Computed values

Compound & Symmetry & System & Theory & Atomic volume [Å³/atom] \\
\hline
GaB2P3 & P3m1 & under 4 GPa & GGA-PBEsol & 14 \\